| compound | method | ΔH_298K for the reaction [eV] |
|---|---|---|
| reaction MoO2F2(g) + SiH(CH3)3(g) → Mo(s) + SiF2(g) + 2 CO(g) + 7/2 H2(g) + CH3(g) | CCSD(T) with measured sublimation enthalpies | 4.10 |